Calculated properties

Formula  Symmetry  Case  Functional  Remark  Result
Al2GaB3N6  P31m  (10-10) face, 8.6 Å slab  PBEsol  -  electron affinity (EA) 2.52 eV
MgCdZnSe3  P3m1  neutral Zn vacancy, simulation box of 54 atoms  LDA  doubtful: the moment doesn't fit the electron count, so bands are partly filled on this k-mesh  net μ_spin per cell 0.871 μ_B; largest local magnetic moment (spin contribution) 0.174 μ_B
Ag9Cu9Al16In2  Cm  middle pair  PET-OMat-S (machine-learned potential)  -  pair association energy (negative favors association) -0.089 eV
Mg3YLu2Ir2Au  Amm2  -  r2SCAN  -  calculated density 9.879 g/cm^3; ⟨d_NN⟩ 2.801 Å; a-axis length 4.004 Å; unit cell dimension b 12.64 Å; cell length c 7.259 Å; average distance from Y to its 11 nearest neighbors 3.145 Å
RhPdZnAl  P4mm  (110) face, 8.5 Å slab  HSE12s  doubtful: it includes the strain energy of another functional's geometry  surface formation energy 1.65 J m⁻²
IrCo2Ni2Al5  P4mm  (110) face, 8.2 Å slab  PBEsol  -  magnetic moment 0.00 μ_B/atom
LiZn2GaO4  I-42m  Al-on-Zn substitution, site fraction 1/8  r2SCAN  -  a-axis length 4.511 Å; cell length c 8.866 Å; doped-site bond distance d_avg, averaged over the 4 nearest neighbours 1.791 Å; lattice volume change on a per-atom basis 0.091 %
CsNiI3  P63/mmc  (10-10) face, 13.7 Å slab  HSE06  not the ground state  ⟨d_NN⟩ 3.011 Å; film thickness measured between the outermost atomic centers 11.46 Å; minimum atomic pair distance r_min 2.740 Å
MgV4AlC2  P-6m2  (11-20) surface, 4.4 Å film  HSE06  -  near-Fermi-level density of states (DOS, window half-width ≈ 0.2 eV) 0.426 states/eV per atom
MoPd2  Cmcm  -  r2SCAN+rVV10  doubtful: it includes the strain energy of another functional's geometry  enthalpy of formation -0.09 eV per atom
La2Mn2O3Se2  I4/mmm  (100) surface, 6.0 Å film  PBEsol  not the ground state  ⟨d_NN⟩ 2.263 Å; film thickness measured between the outermost atomic centers 4.128 Å; minimum atomic pair distance r_min 2.003 Å
In6P5As  Pmm2  neutral P vacancy (site 3 of 3), 24-atom cell, from the pure elements  HSE06  doubtful: it includes the strain energy of another functional's geometry  E_f 2.84 eV
Co2Pt  -  (001) film, about 11 Å thick, with Rh for the outermost Co  r2SCAN  -  magnetic moment 1.31 μ_B/atom
Sr2Pd2Ga  Immm  (100) face, 4.3 Å slab  LDA  -  near-Fermi-level density of states (DOS, window half-width ≈ 0.2 eV) 0.523 states/eV per atom
CaY2Se4  P2/m  neutral Se vacancy (5-fold site), simulation box of 28 atoms  HSE06  -  calculated width of the largest electronic gap close to E_F 1.471 eV; calculated HOMO-LUMO energy gap ΔE_HL 0.509 eV; net μ_spin per cell 0.000 μ_B; largest local magnetic moment (spin contribution) 0.001 μ_B
As10Te3  R-3m  neutral As vacancy (site 1 of 5), simulation box of 52 atoms  rVV10  -  near-Fermi-level density of states (DOS, window half-width ≈ 0.4 eV) 0.251 states/eV per atom